Simulation summary

Formula; Case; Method; Remark; log10(k/s⁻¹) from the adsorbed state at 100 °C
SiO2(101) (α-cristobalite, 4.9 single silanols/nm²); reaction O-H* + SiMe2(OMe)2 → O-SiMe2(OMe)* + MeOH (first ligand exchange), simulation cell of area 1.63 nm²; transition-state theory on RPBE//r²SCAN+rVV10; "r2SCAN+rVV10 missed its lab check on barriers; a higher saddle may lie on the way"; -8.7